First-principles data

[rev-vdW-DF2 on r2SCAN+rVV10 geometries] single Mo adatom on a free-standing pristine InSe monolayer (remark: not checked against measurements; the top is a crossing of two electronic states; the highest hop lies on one face, not in the crossing; assumes that the spin changes freely): barrier to pass through the sheet from its deepest site = 2.00 eV
[r2SCAN+rVV10] single Pt atom on freestanding pristine monolayer 1H-MoTe₂ (remark: not checked against measurements): barrier to pass through the sheet from its deepest site = 1.42 eV
[r2SCAN+rVV10] Ni single atom + V_Se(top) in free-standing GaSe monolayer (remark: not checked against measurements): barrier to pass through the sheet from its deepest site = 2.55 eV
[HSE06+rVV10 on r2SCAN+rVV10 geometries] lone iridium atom on a free-standing one-layer 1T-SnS₂ membrane with one missing S atom in the top face (remark: not checked against measurements): barrier to pass through the sheet from its deepest site = 3.06 eV